Calculated properties

normal-density amorphous SiO<sub>2</sub> generated by bond switching, one NO molecule, at one cell's lowest site, centred 3.2 Å from the nearest atom of the undisturbed glass, closest contact O to O 3.16 Å, at rest / r2SCAN+rVV10 (remark: the glass is a bond-switching model; the search can miss sites where the gas takes an electron or reacts) / molecular Bader charge: -0.01 e / spin moment on the molecule normalized to the free-molecule value: 0.99 / molecular bond length d: 1.165 angstrom / maximum host-atom displacement: 0.04 angstrom / glass deformation energy E<sub>def</sub>: 0.00 eV